Simulation summary

When a Si dangling bond with three N back-bonds plus an added O atom near the interface between Si<sub>3</sub>N<sub>4</sub> and the polar faces of GaN (1.0 Å inside the a-Si<sub>3</sub>N<sub>4</sub> layer, measured from interface 2 with the N-face (000-1) of GaN) is calculated with HSE (remark: one site in one model; the passivant also bonds to other atoms), the net spin magnetic moment in charge state 0 is 1 μ_B, the minimum bond length at the O atom (O–Si bond), charge state 0 is 1.594 Å, the partial charge of the oxygen atom from intrinsic atomic orbitals, charge state 0 is -0.94 e and the maximum Hirshfeld spin moment on a single atom (N), charge state 0 is 0.74 μ_B.
We ran HSE on P on Si's site with added H near the interface of HfO2/SiO2 on Si(001) (in the silicon, 3.1 Å away from interface 1 with SiO<sub>2</sub>, top (001) face) (remark: one site in one model; not checked against measurements) and found that its binding energy E<sub>b</sub> referenced to an isolated H atom, positive for a bound state, with the defect charge unchanged at +1 is 0.86 eV.